First-principles data

| compound | expt. | functional | remark | result |
|---|---|---|---|---|
| monoclinic alumina(100)/PbFCl-type NdSF(001) heterojunction | - | r²SCAN+rVV10 with HSE06 band edges | 4f levels left out | VBM of Al$_2$O$_3$ relative to NdSF -0.81 eV; CBM of Al$_2$O$_3$ relative to NdSF 3.78 eV |
| orthorhombic GeAsSe(001)/NaCl-type sodium hydride (100) heterojunction | - | r²SCAN+rVV10 with HSE06 band edges | - | VBM of GeAsSe relative to NaH -0.85 eV; CBM of GeAsSe relative to NaH -3.47 eV |
| rocksaline MgMoN$_2$(10-12)/tetragonal K$_2$MgH$_4$(001) heterojunction | - | r²SCAN+rVV10 with HSE06 band edges | - | VBM of MgMoN$_2$ relative to K$_2$MgH$_4$ 0.57 eV; CBM of MgMoN$_2$ relative to K$_2$MgH$_4$ -2.75 eV |
| tetragonal bismuth oxytelluride (103)/orthorhombic antimony selenide (101) heterojunction | - | r²SCAN+rVV10 with HSE06 band edges | - | VBM of Bi$_2$O$_2$Te relative to Sb$_2$Se$_3$ 0.35 eV |
| rhombohedral Ba$_3$W$_2$O$_9$(11-23)/rhombohedral praseodymium aluminate (11-20) heterojunction | - | r²SCAN+rVV10 with HSE06 band edges | 4f levels left out | VBM of Ba$_3$W$_2$O$_9$ relative to PrAlO$_3$ -0.74 eV; CBM of Ba$_3$W$_2$O$_9$ relative to PrAlO$_3$ -1.26 eV |
| orthorhombic BaCu$_2$Se$_2$(001)/triclinic In$_4$Sn$_3$O$_{12}$(001) heterojunction | - | r²SCAN+rVV10 with HSE06 band edges | - | VBM of BaCu$_2$Se$_2$ relative to In$_4$Sn$_3$O$_{12}$ 2.58 eV; CBM of BaCu$_2$Se$_2$ relative to In$_4$Sn$_3$O$_{12}$ 1.49 eV |
| hexagonal aluminum nitride (10-10)/hexagonal lithium peroxide (10-10) heterojunction | - | r²SCAN+rVV10 with HSE06 band edges | - | VBM of AlN relative to LiO 0.12 eV; CBM of AlN relative to LiO 1.41 eV |
| silicon carbide (110) [F-43m]/tetragonal zirconia(100) heterojunction | the interface of SiC with ZrO2: conduction band offset = 1.6 eV (ZrO2's edge is the higher, film, SiC is 4H polytype) | r²SCAN+rVV10 with HSE06 band edges | - | VBM of SiC relative to ZrO$_2$ 2.50 eV; CBM of SiC relative to ZrO$_2$ -0.97 eV |